| Crystal | Space group | Case | Method | Result |
|---|---|---|---|---|
| NiAuIn | #74 | +2% [010] uniaxial strain | GGA-PBEsol | average DOS within approximately ±0.2 eV of the Fermi level 0.451 states/eV per atom; E_strain 1.553 meV atom⁻¹; applied uniaxial stress (σ > 0 for tension) 1.487 GPa |
| Co7Au | Fm-3m | - | EAM (force field) | Hill-averaged shear modulus G_H 53.93 GPa; Hill-averaged Young's modulus 146.5 GPa; elastic modulus C11 208.0 GPa; elastic modulus C12 154.9 GPa; elastic modulus C44 86.37 GPa; ν_VRH 0.358 |